Cl2MoO (Cm, monoclinic) was studied in HSE06 hybrid DFT, where its largest absolute integrated magnetization in any Mo atomic sphere equals 1.03 μB.
Within HSE06 hybrid DFT, (H3O)FeMo2O8·2H2O (P1, triclinic) is found to have a largest absolute integrated magnetization in any Fe atomic sphere of 4.06 μB.
AgCl8Na2U (P2/m, monoclinic) was studied in HSE06 hybrid DFT, where its largest absolute integrated magnetization in any U atomic sphere equals 1.07 μB.
Within HSE06 hybrid DFT, As2CaNiRu (I-4m2, tetragonal) is found to have a largest absolute integrated magnetization in any Ni atomic sphere of 0.44 μB and a largest absolute integrated magnetization in any Ru atomic sphere of 0.11 μB.